We ran GGA-PBE on Ga$_{2}$In$_{2}$As$_{3}$F$_{3}$ [R3] (remark: doubtful: it includes the strain energy of another functional's geometry) and found that its formation energy is -0.88 eV per atom. We ran DFT-LDA on PbTl$_{2}$Se$_{3}$ [C2/m] (remark: doubtful: it includes the strain energy of another functional's geometry) and found that its formation energy is -0.33 eV per atom. We ran GGA-PBE on CoMgO$_{2}$ [Cm] (remark: not the ground state) and found that its formation energy is -1.61 eV per atom. When Au$_{2}$Na [Fd$\bar{3}$m] is calculated with DFT-LDA (remark: doubtful: it includes the strain energy of another functional's geometry), the formation energy is -0.29 eV per atom. We ran r²SCAN on ordered Na$_{1.5}$Li$_{1.5}$As [P3m1] (remark: doubtful: it includes the strain energy of another functional's geometry) and found that its formation energy is -0.63 eV per atom. When Cu$_{3}$Li [I4/mmm] is calculated with DFT-LDA (remark: doubtful: it includes the strain energy of another functional's geometry), the formation energy is -0.02 eV per atom. When Sn$_{6}$Cu$_{5}$Ag [P$\bar{3}$m1] is calculated with GGA-PBEsol, the formation energy is -0.06 eV per atom. When ordered Mg$_{0.75}$Zn$_{0.25}$S [P$\bar{6}$m2] is calculated with GGA-PBEsol, the formation energy is -1.20 eV per atom. We ran revPBE on SnBa [Cmcm] and found that its formation energy is -0.78 eV per atom. When Al$_{4}$Ga$_{3}$YN$_{8}$ [Cm] is calculated with GGA-PBEsol, the formation energy is -1.10 eV per atom. When ScGaIn$_{2}$N$_{4}$ [Pm] is calculated with MACE-MPA-0 (machine-learned potential), the formation energy is -0.48 eV per atom. We ran revTPSS on BiAu [P3m1] (remark: doubtful: it includes the strain energy of another functional's geometry) and found that its formation energy is 0.18 eV per atom. When MnTbB$_{3}$ [Cmcm] is calculated with GGA-PBE, the formation energy is -0.35 eV per atom. When ZnGaScO$_{4}$ [R3m] is calculated with MACE-MPA-0 (machine-learned potential), the formation energy is -2.47 eV per atom. When LaVSn2O7 [Cmme] is calculated with PBE+U, the formation energy is -2.53 eV per atom. When ZrSiCSn [P3m1] is calculated with GGA-PBE, the formation energy is 0.46 eV per atom. We ran GGA-PBE on MgZnSi [P-6m2] and found that its formation energy is 0.02 eV per atom. When MnBaSb$_{2}$ [I4/mmm] is calculated with GGA-PBE (remark: doubtful: it includes the strain energy of another functional's geometry), the formation energy is -0.53 eV per atom. When ordered Sn$_{0.375}$Si$_{0.625}$ [R3m] is calculated with LAK (remark: doubtful: it includes the strain energy of another functional's geometry), the formation energy is 0.20 eV per atom. When antiperovskite Ti3InC [Pm-3m] is calculated with GGA-PBE, the formation energy is -0.60 eV per atom. When HfSrSb$_{2}$Te$_{2}$ [P4mm] is calculated with PET-OMAD-S (machine-learned potential), the formation energy is -0.78 eV per atom. When Mg4As2Se [P-6m2] is calculated with optB88-vdW, the formation energy is -0.65 eV per atom. We ran LDA+SOC on SnGe [F-43m] (remark: doubtful: it includes the strain energy of another functional's geometry) and found that its formation energy is 0.03 eV per atom. When NbBiMg$_{2}$N$_{4}$ [I$\bar{4}$m2] is calculated with PET-OMat-S (machine-learned potential), the formation energy is -0.36 eV per atom.